DFT results

* reaction CHCHCCH2O* + O* → CHCHCCHO* + OH* on the Ru(10-15) surface: optB88-vdW//rev-vdW-DF2 (remark: not checked against measurements) reaction energy with each species adsorbed separately 0.03 eV
* scission of surface-bound CF3CO into surface-bound CF3 and CO on Rh(111) predosed with N to 4.0 atoms/nm², simulation cell of 1.01 nm² in the surface plane: RPBE//rev-vdW-DF2 (remark: not checked against measurements) reaction energy with each species adsorbed separately -0.89 eV
* the reaction Al(CH3CH(CH2)CH3)2(N(CH3)2)* → Al(CH3CH(CH2)CH3)(N(CH3)2)* + CH3CH(CH2)CH3* on Al/Sc-terminated Al3Sc(111): optB88-vdW//rev-vdW-DF2 (remark: this method puts whole depositions too far uphill) reaction energy with each species adsorbed separately -0.06 eV
* AlN(0001) with 3/4 ML NH2 and 1/4 ML NH3 on the top-layer Al atoms, reaction N-H* + MoOCl4 → N-MoOCl3* + HCl, lateral cell area: 1.00 nm²: r²SCAN+rVV10 (remark: not checked against measurements; other bonds change too; the adsorbed by-product has given its proton to another atom; the polar slab has an unscreened field) reaction energy from the separated reactants to the adsorbed products -1.19 eV, energy of desorption of the volatile product 0.51 eV
* dissociation of adsorbed CCO into adsorbed C2 and O on Ir(111): r²SCAN+rVV10//rev-vdW-DF2 (remark: not checked against measurements) reaction energy with each species adsorbed separately 1.26 eV
* amorphous SiO2 with 4.1 OH per nm², reaction [C4H7O2]* + HfCp(NMe2)3 → NMe2* + [C4H7O2]Hf(C5H5)(NMe2)2 (HfCp(NMe2)3 = (cyclopentadienyl)tris(dimethylamido)hafnium) at a full inhibitor layer of butanoic acid (bound by nPrCOOH + OH* → C4H7O2* + H2O; 3.4 per nm²), less one molecule per cell,, 1.45 nm² cell: rev-vdW-DF2//r²SCAN+rVV10 (remark: not checked against measurements; one patch of a glass that a learned potential made; the separated products may be too high; the slab has a lower form) reaction energy from the separated reactants to the separated products -0.51 eV
* amorphous HfO2 with 6.7 OH per nm², reaction OH* + Hthd → thd* + H2O (Hthd = 2,2,6,6-tetramethyl-3,5-heptanedione (enol)), 2.39 nm² cell: HSE06-D3(BJ)//r²SCAN+rVV10 (remark: not checked against measurements; one patch of a glass that a learned potential made; other bonds change too) reaction energy from the separated reactants to the separated products -0.76 eV, energy of desorption of the volatile product 0.88 eV
* dissociation of adsorbed CH3CH into adsorbed CH3C and H on Mo(110): optB88-vdW//rev-vdW-DF2 (remark: not checked against measurements) reaction energy with each species adsorbed separately -0.77 eV
* dissociation of adsorbed SiH2CH3 into adsorbed SiHCH3 and H on Cu(111): r²SCAN+rVV10//rev-vdW-DF2 (remark: not checked against measurements) reaction energy with each species adsorbed separately -0.01 eV
* a-Al2O3 with an OH site density of 7.2 sites/nm², reaction O-H* + Hf(NMe2)4 → O-Hf(NMe2)3* + HNMe2 (Hf(NMe2)4 = tetrakis(dimethylamido)hafnium) at a full inhibitor layer of bis(dimethylamino)dimethylsilane (bound by SiMe2(NMe2)2 + H* → SiC4H12N* + C2H7N; 1.8 per nm²), lateral cell area: 1.11 nm²: HSE06-D3(BJ)//r²SCAN+rVV10 (remark: not checked against measurements; one patch of a glass that a learned potential made; the slab has a lower form) reaction energy from the separated reactants to the adsorbed products -1.05 eV, reaction energy from the separated reactants to the separated products -0.83 eV
* *CH3C(C)(CH2)NH2 → *CH3C(C)CH2 + *NH2 on β-Mo2N(001) (Mo/N-terminated): rev-vdW-DF2 (remark: not checked against measurements) reaction energy with each species adsorbed separately -0.51 eV
* dissociation step *AlH2(CH3) → *AlH2 + *CH3 on the Al-terminated (001) facet of theta-phase CuAl2: RPBE//rev-vdW-DF2 (remark: this method puts whole depositions too far uphill) reaction energy with each species adsorbed separately 0.27 eV
* Nb(CH3O)4(a) → Nb(CH3O)3(a) + CH3O(a) at the Si-terminated NbSi2(10-12) surface: r²SCAN+rVV10//rev-vdW-DF2 (remark: this method puts whole depositions too far uphill) reaction energy with each species adsorbed separately -0.45 eV
* the reaction CH4* → CH3* + H* on Co(0001): optB88-vdW//rev-vdW-DF2 (remark: not checked against measurements) reaction energy with each species adsorbed separately -0.06 eV
* reaction Ru(tmm)(CO)* → Ru(tmm)* + CO* on Al-terminated RuAl(100), tmm: trimethylenemethane: rev-vdW-DF2 (remark: this method puts whole depositions too far uphill) reaction energy with each species adsorbed separately 1.40 eV
* W(110) (clean surface), reaction Hacac → C5H7O2* + H* (by C-H scission; Hacac = acetylacetone (enol)), lateral cell area: 1.13 nm²: rev-vdW-DF2//r²SCAN+rVV10 (remark: not checked against measurements) E(adsorbed products) − E(separated reactants), with the surface annealed -3.20 eV